Within r²SCAN, BaEu4Y4 (I4/mmm, no. 139) is found to have a transverse elastic wave velocity in the polycrystal of 1.496 km/s and a Debye temperature derived from elastic moduli of 146.4 K. CrPt2 (Cm, no. 8) was studied in MACE-MPA-0 (machine-learned potential), where its G_VRH equals 66.80 GPa, its Young's modulus (Voigt–Reuss–Hill average) equals 174.6 GPa, its Hill-averaged Poisson ratio equals 0.307, its polycrystalline longitudinal sound velocity equals 3.807 km/s, its transverse elastic wave velocity in the polycrystal equals 2.011 km/s and its Debye temperature derived from elastic moduli equals 272.5 K. Within DFT-LDA, Sn2Ge2SeTe3 (Cm, no. 8) (applied [010]–[001] shear of +3%) is found to have a theoretical bandgap of 0.4 eV. Ti6Al2PN (C2/m, no. 12) was studied in r²SCAN+SOC (remark: doubtful: it includes the strain energy of another functional's geometry), where its E_form equals -0.9 eV/atom.